Computed values

At the DD-r2SCAN level, Sn on Hf's site in monoclinic HfO2 (space group P21/c) (net spin 1 μB at charge -1 and 0 μB at charge -2) (remark: one charge is never the lowest (negative U); the host also self-traps holes; such values missed their lab check) shows a vertical emission energy if radiative (hole capture at charge -2) of 3.65 eV and a vertical photoionization energy (hole release from charge -1) of 6.06 eV.

According to r²SCAN, a missing nitrogen atom paired with magnesium incorporated on the silicon sublattice (VN–MgSi) in beta-Si₃N₄ (N sublattice position coordinated by 3 Si atoms, mean separation 1.73 Å, total spin magnetization 0 μB (charge state +1), 1 μB (charge state 0)) (remark: a lower electronic state was found; one charge is never the lowest (negative U); such energies were too low in their lab check) has a vertical emission energy if radiative (electron capture at charge +1) of 1.95 eV and a vertical photoionization energy (hole release from charge +1) of 3.04 eV.